First-principles data

With r²SCAN+rVV10, we obtain for a Si atom (in a molecule with no bond to the surface; bonded to 3 H and N) of intact adsorbed SiH3(NiPr2) on amorphous InGaZnO$_4$ surface with OH at an areal density of 6.9 nm⁻² (θ = 0.86 nm⁻²) (remark: one small patch, and a learned potential made the glass; the surface is metastable, as it has a lower form) a bond length Si-H of 1.48 Å, a bond length Si-N of 1.76 Å and a height above the adsorbate-free surface's top heavy atom of 0.9 Å.
With TASK, we obtain for B replacing one Si atom near the interface of the HfO$_2$/Si(001) stack after H addition (3.1 Å below the upper HfO$_2$/Si(001) interface (interface 1), in the Si) (remark: one site in one model; shallow levels aren't counted; the passivant doesn't stay bonded at the defect; its depth differs with its charge) a stable charge across the gap of Si of 0.00 e.
With PBEsol ΔSCF on r²SCAN+rVV10 geometries, we obtain for a Cl atom (in Cl3Ti; bonded to Ti; one of 2 alike) of the adsorbed product of the step O-H* + TiCl4 → O-TiCl3* + HCl on hydroxylated β-Ga$_2$O$_3$(010) surface with 5.8 terminal and 5.8 bridging OH groups per nm² (θ = 0.73 nm⁻²) (remark: not checked against measurements; the product may have lower forms) a core-level Cl 2p3/2 binding-energy shift (relative to Cl bonded to Ti in gaseous TiCl4) of -2.49 eV.
Calculations on the reaction Si-O + HCl → Si-Cl + H-O of one molecule with one Si-O bond in a-Hf$_2$Si$_2$O$_5$N$_2$ (at one 1.6 Å bond picked for a low transition state and for a low product, with the attacked Si bonded to 3 O and 1 N, and the leaving O to 1 Si and 1 Hf at an angle of 137° to the bond, at the transition state) with r²SCAN+rVV10 (remark: a learned potential made the glass; the attacked bond doesn't fully break; a higher saddle may lie on the way) yield an imaginary wavenumber with the rest of the glass held still of 41 cm-1, a distance from the attacked Si to the leaving O of 1.65 Å, a distance from the attacked Si to the molecule's Cl of 3.14 Å, a distance from the molecule's Cl to the transferred H of 1.57 Å and a distance from the leaving O to the transferred H of 1.19 Å.
With RPBE + transition-state theory with a kT/h prefactor, we obtain for a Si dangling bond (backed by three Si) near the interface of HfSiO4 on Si(001) (0.6 Å into the Si from interface 1, the upper (001) face of Si against HfSiO4, total charge 0, reaction: Si-H → H in one of that atom's back bonds) (remark: one path at one site in one model; the same calculation in HSE06 missed its lab check) a log10 of the zero-point-corrected forward rate per second (at 125 °C) of -7.0 and a log10 of the zero-point-corrected forward rate per second (at 400 °C) of 1.3.
With RPBE//rev-vdW-DF2, we obtain for the reaction Rh(C2H4)2(acac)* → Rh(C2H4)(acac)* + C2H4* on Rh(111) precovered with 23.5 B per nm² (1.57 nm² cell, acac: acetylacetonate) (remark: an adsorbed state may be short-lived; the layer has a lower arrangement that the search missed; the surface itself rearranges; the search may have missed a lower arrangement of the layer; the reactant is unbound in this method, so this means little) an activation barrier from the adsorbed reactant of 0.06 eV.
Calculations on the band of the Si-H stretch of SiH bonded to three Si (2 modes per cell) beside the reacting site before the step SiH3Cl(g) → SiH3* + Cl* (at two bonded surface atoms (bare Si and bare Si)) on (110)-oriented silicon with hydrogen surface termination outside the reaction site (simulation cell of 1.3 nm²) with r²SCAN+rVV10 yield a harmonic wavenumber of the band's lowest mode of 2140 cm-1 and a harmonic wavenumber of the band's highest mode of 2155 cm-1.
With ωB97M-V/SMD//B3LYP-D4 with 12 explicit outer waters, we obtain for the aqueous equilibrium [Mo(H2O)6]³⁺ + C2H6O7P2²⁻ ⇌ [Mo(C2H6O7P2)(H2O)4]⁺ + 2 H2O (ligand, in any protonation state: 1-hydroxyethane-1,1-diphosphonate) (remark: this method missed its lab check; the method's mean absolute error on like measurements is 2.5 log units) a log10 of the binding constant at 25 °C of 8.4 and a standard Gibbs energy of reaction at 25 °C of -47.7 kJ/mol.
Calculations on the association complex formed by Rh(CH$_3$)Cl$_2$ and Al(CH$_3$)$_3$ in the gas phase before they exchange ligands to yield Rh(CH$_3$)$_2$Cl and Al(CH$_3$)$_2$Cl (S = 1) with ωB97X-D3(BJ) yield a Rh-Cl distance (bond that the reaction breaks) of 2.24 Å, a Rh-Cl Mayer bond order (bond that the reaction breaks) of 1.04, a Al-C distance (bond that the reaction breaks) of 2.10 Å, a Al-C Mayer bond order (bond that the reaction breaks) of 0.58, a Rh-C distance (bond that the reaction forms) of 2.31 Å and a Rh-C Mayer bond order (bond that the reaction forms) of 0.56.
Calculations on the wet-etch step in which aqueous OH⁻ breaks the Ge-Si bond of the SiGe cluster model Ge(SiH$_3$)$_2$F-SiH$_3$ (3 additional explicit water molecules, 1 M etchant, associative mechanism) with ωB97M-V/C-PCM//B3LYP-D4 (remark: this method missed its lab check; no saddle was found, so a constrained structure stands in for it) yield a Gibbs energy of the second transition state relative to the separated reactants (Ge-Si breaks, 25 °C) of 80.2 kJ/mol.
With r²SCAN, we obtain for polar orthorhombic (Pca21) HfO2 with Si on 6.25% of the cation sites and Ti on 6.25% of the cation sites (stress-free, one quasi-random Hf28Si2Ti2O64 cell, single domain, axis 1 the long one and 3 along the polarization as counted from fluorite) (remark: not checked against measurements; the polar phase is strongly distorted) an elastic constant C44 of 79 GPa, an elastic constant C55 of 25 GPa and an elastic constant C66 of 77 GPa.
With HSE06, we obtain for the •Ga≡N3 defect near the interface of SiO$_2$ on polar-face Al$_{0.25}$Ga$_{0.75}$N (0.6 Å into the Al0.25Ga0.75N from interface 1, the metal face, (0001), of Al0.25Ga0.75N against SiO2, total charge 0, reaction: among the atoms of Ga• + HF, a step that breaks F-H and forms Al-F and O-H) (remark: one path at one site in one model; a more direct path may be much lower; an end point may not be fully relaxed; more than one step, with one saddle converged; not checked against measurements) an energy of the transition state relative to the neutral dangling bond alone and HF in the gas of -0.43 eV.
With rev-vdW-DF2, we obtain for the elementary step Ir(CH$_2$CHCH$_2$)$_2$* + H* → Ir(CH$_2$CHCH$_2$)* + CH$_3$CHCH$_2$* on Ir(100) (remark: this method puts whole depositions too far uphill) a reaction energy (each species adsorbed separately) of 0.31 eV.
With r²SCAN, we obtain for B substituting for Ta in amorphous Ta$_{39}$Al$_{14}$N$_{47}$ (mean across local environments, one per site) (remark: a learned potential made the glass) a Bader charge of B of 1.17 e, a Bader volume of B of 6.0 Å³, a magnetic moment of B of 0 μB and a distance from B to its nearest atom of 1.49 Å.
With DD-PBE0 on HSE06 geometries, we obtain for the Br$_{\mathrm{O}}$ defect in monoclinic hafnium oxide (charge 0, spin 1/2, on the O site with 3 Hf at a mean 2.08 Å, about C1 symmetry, nucleus: Hf with 7 O at 2.04 to 2.28 Å, 3.05 Å from the atom with the most spin) (remark: hardly checked against measurements for such a metal; the orbital term is left out, and may be large; the isotropic part lacks core polarization) an isotropic ¹⁷⁷Hf hyperfine coupling a of -19.6 MHz and an axial ¹⁷⁷Hf hyperfine coupling b (A∥ = a + 2b) of 6.36 MHz.
Calculations on a surface C atom (bonded to 3 C, and to N of the adsorbate; 0.1 Å above the adsorbate-free surface's top heavy atom) beside reacted Hf(NMe2)4 (split into C8H23HfN4 (on C) and H (on C)) on bare diamond(100), with symmetric dimers (2×1) (coverage 0.99 per nm²) with r²SCAN ΔSCF on r²SCAN+rVV10 geometries (remark: its lab check passed, but had no case like this; other products may be lower) yield a core-level C 1s binding energy (from the vacuum level of the adsorbate-free surface, calibrated to one measured line) of 291.11 eV, a core-level C 1s binding-energy shift (relative to the substrate's own line) of 0.16 eV, an initial-state part of the C 1s shift (relative to the substrate's own line) of 0.32 eV and a final-state (screening) part of the C 1s shift (relative to the substrate's own line) of -0.16 eV.